First-principles data

Calculations on Ba6ZrSnO2 (space group No. 123) (+1% [001] uniaxial strain) with DFT (LDA) yield an average strain perpendicular to the loading direction of -0.234 %.
With DFT-PBEsol, we obtain for orthorhombic PdSi a lowest q = 0 optical phonon frequency ν_opt (minus sign if imaginary) of 94.17 cm⁻¹.